{"compound": "monoclinic Al3Ga2InP6", "space_group": "#8", "method": "GFN1-xTB (tight binding)", "volume [A^3/atom]": 22}
{"compound": "RbNbNCl", "space_group": "P-6m2", "method": "DFT-PBEsol", "remark": "doubtful: the k-mesh, or the interpolation on it, may be too coarse", "average DOS within approximately ±0.2 eV of the Fermi level [states/eV per atom]": 0.634}
{"compound": "Ba2ZrNbO6", "space_group": "P4/mmm", "method": "r²SCAN+SOC", "average DOS within approximately ±0.2 eV of the Fermi level [states/eV per atom]": 0.238}
{"compound": "trigonal ordered AlSe0.75S0.25", "space_group": "#156", "system": "biaxial ε∥ = +3%, (0001) plane", "method": "PBE+D3(BJ)", "a-axis length [Å]": 3.795, "lattice constant c [Å]": 15.85, "mass density [g/cc]": 3.167, "average nearest-neighbour interatomic distance [Å]": 2.449, "distance from sulfur to the closest atom in its first coordination shell [Å]": 2.386, "maximum first-shell S–neighbour separation r_max [Å]": 2.386}
{"compound": "orthorhombic CoNiF2Cl2", "space_group": "#65", "method": "DFT (LDA)", "ΔEf [eV/atom]": -1.2}
{"compound": "monoclinic ordered Hf0.5Zr0.5O2", "space_group": "#11", "system": "biaxial ε∥ = +1%, (001) plane", "method": "DFT-PBE", "mh* (harmonic average over directions) [m_0]": 1.191}
{"compound": "tetragonal Al2Sn", "space_group": "#139", "system": "in the GaAl2 lattice", "method": "DFT-PBE", "remark": "doubtful", "mean carrier speed at the Fermi energy [10⁵ m/s]": 12.58}
{"compound": "orthorhombic Ru3VZr2Si3", "space_group": "#38", "system": "under +1.8% shear between [100] and [010]", "method": "PET-OMat-S (machine-learned potential)", "elastic strain energy [meV/atom]": 1.773, "shearing stress (τ) [GPa]": 2.057}
{"compound": "rhombohedral ordered Ta0.5Nb0.5W2.5Mo0.5", "space_group": "#160", "system": "biaxial ε∥ = -0.8%, (0001) plane", "method": "SevenNet-l3i5 (machine-learned potential)", "volume [A^3/atom]": 16}
{"compound": "cubic ScCuNa2F6", "space_group": "#225", "method": "DFT-PBEsol", "mass density [g/cc]": 3.163, "average nearest-neighbour interatomic distance [Å]": 2.196, "a-axis length [Å]": 8.261, "average distance from the Cu site to its 6 nearest neighbors [Å]": 2.133}
{"compound": "WMoSe4", "system": "sheet", "method": "PBE+U", "electron affinity χ [eV]": 3.9}
{"compound": "HfSn3S8", "space_group": "R-3m", "system": "+1% biaxial strain in the (0001) plane", "method": "DFT-PBEsol", "electron effective mass m* [m_0]": 0.43}
{"compound": "monoclinic SnGe2O6", "space_group": "#15", "system": "biaxial ε∥ = +1%, (001) plane", "method": "PET-MAD-S 1.6 (machine-learned potential)", "volume [A^3/atom]": 13}
{"compound": "orthorhombic Ag3Pd", "space_group": "#65", "method": "DFT-PBE", "mass density [g/cc]": 10.45, "average nearest-neighbour interatomic distance [Å]": 2.880, "a-axis length [Å]": 5.795, "lattice parameter b [Å]": 8.051, "lattice constant c [Å]": 2.929, "average distance from the Pd site to its 12 nearest neighbors [Å]": 2.891}
{"compound": "cubic V", "space_group": "#229", "method": "DFT (LDA)", "elastic modulus C44 [GPa]": 8.62, "isotropic Poisson ratio (VRH)": 0.441, "polycrystalline P-wave velocity [km s⁻¹]": 5.993, "vt (polycrystal) [km s⁻¹]": 1.948, "ΘD (elastic) [K]": 284.1, "measured": "C44 43 GPa (bcc), Poisson's ratio 0.365 (bcc), longitudinal speed of sound 6000 m/s (bcc), transverse speed of sound 2774 m/s (293 K), Debye temperature 380 K (low-temperature value)"}
{"compound": "GaAl3Sb2As2", "space_group": "Pm", "system": "+2% uniaxial strain along [010]", "method": "GW (G₀W₀@PBEsol)", "calculated bandgap [eV]": 0.9}
{"compound": "rhombohedral Al7P3As2Sb2", "space_group": "#160", "system": "biaxial ε∥ = -1.5%, (0001) plane", "method": "DFT-r2SCAN", "calculated lowest direct bandgap [eV]": 1.178}
{"compound": "tetragonal ordered Cd0.5Hg0.5Se", "space_group": "#115", "system": "biaxial ε∥ = -1%, (001) plane", "method": "DFT-PBEsol", "elastic strain energy [meV/atom]": 0.769, "mean in-plane normal stress in the tension-positive convention [GPa]": -0.413}
{"compound": "orthorhombic Mo4WTaP6", "space_group": "#25", "system": "biaxial ε∥ = -1.6%, (010) plane", "method": "PET-MAD-S 1.6 (machine-learned potential)", "elastic strain energy [meV/atom]": 7.465, "mean in-plane normal stress in the tension-positive convention [GPa]": -5.232}
{"compound": "tetragonal NiNa2Cl4", "space_group": "#141", "system": "biaxial ε∥ = +3%, (001) plane", "method": "DFT-PBEsol", "maximum spin magnetic moment on a single atom [μ_B]": 1.434, "elastic strain energy [meV/atom]": 5.140, "mean in-plane normal stress in the tension-positive convention [GPa]": 1.149}
{"compound": "rhombohedral NbKS3", "space_group": "#160", "method": "HSE06@PBE", "calculated lowest direct bandgap [eV]": 2.536}
{"compound": "trigonal NiCo2Si6", "space_group": "#164", "method": "DFT (LDA)", "volume [A^3/atom]": 12}
{"compound": "Pb4SSeTe2", "space_group": "R3m", "system": "+1% biaxial strain in the (0001) plane", "method": "DFT (LDA)", "volume [A^3/atom]": 29}
{"compound": "LiMgH2", "space_group": "P4/mmm", "system": "on the lattice of LiZnH2", "method": "DFT-PBEsol", "remark": "without LO-TO splitting", "highest Γ-point phonon frequency [cm⁻¹]": 1814}
{"compound": "tetragonal Co2PtFe3", "space_group": "#123", "method": "PET-OMat-S (machine-learned potential)", "ΔEf [eV/atom]": -0.1}
{"compound": "monoclinic ordered InP0.5As0.5", "space_group": "#8", "method": "DFT-PBE", "ΔEf [eV/atom]": -0.2}
{"compound": "In2GeGa2Te5", "space_group": "R3m", "system": "-1% biaxial strain in the (0001) plane", "method": "DFT-PBEsol", "average DOS within approximately ±0.2 eV of the Fermi level [states/eV per atom]": 0.413, "mean in-plane normal stress in the tension-positive convention [GPa]": -0.657}
{"compound": "PdNi7Ge7Si", "space_group": "Pm", "method": "SevenNet-l3i5 (machine-learned potential)", "remark": "without LO-TO splitting", "highest Γ-point phonon frequency [cm⁻¹]": 331}
{"compound": "BaVO2S", "space_group": "Pmm2", "system": "spins alternating (001) planes", "method": "DFT-PBEsol", "mass density [g/cc]": 4.945, "average nearest-neighbour interatomic distance [Å]": 2.122}
{"compound": "monoclinic Ga2Al7P3As6", "space_group": "#8", "system": "[100] axis strained uniaxially by -3%", "method": "DFT-PBEsol", "mh* (harmonic average over directions) [m_0]": 0.239, "elastic strain energy [meV/atom]": 7.092, "uniaxial tensile stress (negative in compression) [GPa]": -3.357}
{"compound": "GeSSe", "system": "isolated sheet", "method": "DFT-HSE06", "remark": "doubtful", "electron affinity χ [eV]": 5.3}
{"compound": "GaCdInO4", "space_group": "R3m", "system": "at 7.5 GPa", "method": "DFT-PBEsol", "remark": "without LO-TO splitting", "highest Γ-point phonon frequency [cm⁻¹]": 643}